formula & system & method & remark & shift in bulk-based ionization potential from the bare-slab value (averaged over both surfaces) [eV] \\
\hline
a free-standing (-101) film of 8 cation layers cut from monoclinic (P21/c) Hf0.5Zr0.5O2 & Hf and Zr in alternate planes, with 5 H2O taken up on each face per 35 Å² cell & one-shot HSE06 on r2SCAN+rVV10 orbitals and geometries & not checked against measurements; some molecules are loosely bound and turn easily; sensitive to the arrangement of H & -0.71 \\